Pd₃S (space group Cmcm), Br_S defect, 1 in 8
functional: BEEF-vdW
electronic density of states near the Fermi level (within about 0.4 eV): 0.555 states/eV per atom

MnFe6Ga6 (space group Immm), neutral Ga vacancy (10-fold site), 26-atom cell
functional: HSEsol
electronic density of states near the Fermi level (within about 0.4 eV): 0.337 states/eV per atom
spin polarization near E_F: -31.76 %
total magnetic moment per cell: 37.92 Bohr magnetons
maximum site-projected spin moment: 4.193 Bohr magnetons

SrCaInN (space group Cmcm), Pb_Ca defect, 1 in 8
functional: DFT-r2SCAN
electronic density of states near the Fermi level (within about 0.4 eV): 0.297 states/eV per atom

WCr (space group Pm-3m), V substituting for W, 6.25% V
functional: DFT-PBEsol
electronic density of states near the Fermi level (within about 0.4 eV): 0.561 states/eV per atom

Ba₃Au₄Al₄ (space group I-42m), Auᵢ× defect, 33-atom cell
functional: DFT-r2SCAN
electronic density of states near the Fermi level (within about 0.4 eV): 0.508 states/eV per atom

NbSnS₂Se₂ (space group P-3m1), V_Se× defect, 24-atom cell
functional: MS1
electronic density of states near the Fermi level (within about 0.4 eV): 0.230 states/eV per atom

ScZrCoGe₂ (space group C2/m)
functional: DFT-r2SCAN
electronic density of states near the Fermi level (within about 0.4 eV): 0.557 states/eV per atom

Sr6PtBi2 (space group P-62m)
functional: DFT-HSE06
electronic density of states near the Fermi level (within about 0.4 eV): 0.489 states/eV per atom

CaHf3N4 (space group P63/mmc), Cd substituting for Ca, 1 in 6
functional: HSEsol
electronic density of states near the Fermi level (within about 0.4 eV): 0.202 states/eV per atom

beta-Cr2N (space group P-31m)
functional: rev-vdW-DF2
electronic density of states near the Fermi level (within about 0.4 eV): 1.091 states/eV per atom

MgTi4O8 (space group I-4m2), neutral Ti interstitial, 26-atom cell
functional: vdW-DF2
remark: doubtful: the average over energy may be far from the value at the Fermi level itself, and can even change the other way
electronic density of states near the Fermi level (within about 0.4 eV): 0.436 states/eV per atom

Sc2CoSiGe (space group C2/m), Zr substituting for Sc (6-fold site), 1 in 12
functional: rev-vdW-DF2
electronic density of states near the Fermi level (within about 0.4 eV): 0.662 states/eV per atom

FePt2Ni (space group P4/mmm), Ta substituting for Pt, 1 in 16
functional: DFT-PBEsol
electronic density of states near the Fermi level (within about 0.4 eV): 0.955 states/eV per atom
spin polarization near E_F: -48.74 %
total magnetic moment per cell: 33.55 Bohr magnetons
maximum site-projected spin moment: 3.121 Bohr magnetons

HfNbCN (space group P3m1), V_C× defect (next to 6 Nb), 32-atom cell
functional: HSEsol
electronic density of states near the Fermi level (within about 0.4 eV): 0.295 states/eV per atom

Ba₂IrMnO₆ (space group Fm-3m), V_Mn× defect, 40-atom cell
functional: r²SCAN+rVV10
electronic density of states near the Fermi level (within about 0.4 eV): 0.366 states/eV per atom
spin polarization near E_F: 43.05 %
total magnetic moment per cell: 21.15 Bohr magnetons
maximum site-projected spin moment: 3.206 Bohr magnetons

HfZrSnS₂Te₃Se (space group Cm)
functional: TM
electronic density of states near the Fermi level (within about 0.4 eV): 0.338 states/eV per atom

Mg₂NiIn₈ (space group P4/mmm), V_Mg× defect, 33-atom cell
functional: HSE12
electronic density of states near the Fermi level (within about 0.4 eV): 0.331 states/eV per atom

Sr2PdIn2Sn4 (space group I4/mmm), Ba substituting for Sr, 1 in 8
functional: r²SCAN+SOC
electronic density of states near the Fermi level (within about 0.4 eV): 0.467 states/eV per atom

Hf₈W₄Al₁₁Sn (space group C2/m)
functional: DFT-PBEsol
electronic density of states near the Fermi level (within about 0.4 eV): 0.619 states/eV per atom

DyFe₄Cu₃O₁₂ (space group Im-3)
functional: DFT-PBEsol
electronic density of states near the Fermi level (within about 0.4 eV): 0.818 states/eV per atom
spin polarization near E_F: -51.16 %
maximum site-projected spin moment: 4.881 Bohr magnetons

Sr₂CaAu₂ (space group P4/mbm)
functional: DFT-HSE06
electronic density of states near the Fermi level (within about 0.4 eV): 0.492 states/eV per atom

Mg₆LaCu₂ (space group P4/mmm), Mg_La× defect, 72-atom cell
functional: r²SCAN+D3(BJ)-ATM
electronic density of states near the Fermi level (within about 0.4 eV): 0.486 states/eV per atom

D03 Fe₃Ga, Pb_Ga defect, 1 in 8
functional: DFT-r2SCAN
electronic density of states near the Fermi level (within about 0.4 eV): 0.754 states/eV per atom
spin polarization near E_F: -55.97 %
maximum site-projected spin moment: 2.753 Bohr magnetons

V₃Cr₄ (space group R-3), Ta_V defect, 1 in 12
functional: DFT-PBEsol
electronic density of states near the Fermi level (within about 0.4 eV): 0.838 states/eV per atom